Calculated properties

## amorphous InGaZnO4 with a low mass density of 4.75 g cm⁻³, O atom (bonded to 1 In, 1 Ga and 1 Zn at 1.83 to 2.17 Å), quenched, defect-free, sample ID 7
HSE06 on r2SCAN geometries results
remark: such values missed their lab check; a learned potential made the glass
quadrupole coupling C_Q of ¹⁷O: 3.74 MHz